Within r²SCAN, germanium substituting for tantalum (Ge_Ta) in 6H-Ba4Ta2O9 (space group P6_3/m) (site fraction 1/4) is found to have a theoretical widest gap near the Fermi level of 4.151 eV and a theoretical gap between filled and empty levels of 0.000 eV.

Within BEEF-vdW, Cu substituting for Zn in Zn3N2 (space group Ia-3) (1 in 24) (remark: doubtful: it includes the strain energy of another functional's geometry) is found to have a substitution energy of 1.5 eV.

Within r²SCAN, a neutral antimony-site vacancy (V_Sb) (site 4 of 4) in Ga5AlAs2Sb4 (space group Cm) (supercell of 36 atoms) is found to have a mean outward shift of the defect site's first shell of neighbours of -0.309 Å and a largest shift of a host atom of 0.649 Å.

Ti2Ga (space group Cmcm) was studied in optB86b-vdW, where its density of states within about 0.4 eV of the Fermi level equals 1.067 states/eV per atom.

Within rev-vdW-DF2, ZrTaRu (space group I4mm) is found to have a density of states within about 0.2 eV of the Fermi level of 0.416 states/eV per atom and a mean Fermi velocity of 5.583 10⁵ m/s.

The (110) surface of FePt2Zn (space group P4/mmm) (9.8 Å slab) was studied in LDA, where its net moment equals 0.8 μB/atom.

The (0001) surface of MgGa2 (space group P6_3/mmc) (6.8 Å slab) was studied in HSE, where its theoretical band gap equals 0.0 eV.

Within GGA-PBEsol, cadmium substituting for indium (Cd_In) in InGa5BAs7 (space group R3m) (site fraction 1/4) (remark: doubtful) is found to have a net spin moment of the cell of 0.577 μB and a largest spin moment on one atom of 0.065 μB.